DFT results

Calculations on V_O in a-In-W-O (In:W = 5:1) (Fermi level at the conduction band minimum, against ½O2) with HSE06 (remark: a learned potential made the glass; not checked against measurements; single trapped electrons weren't searched, and may be lower in hybrids; at some sites another trap is over 1 eV lower) yield a formation energy standard deviation among defect sites, charge 0 of 0.80 eV.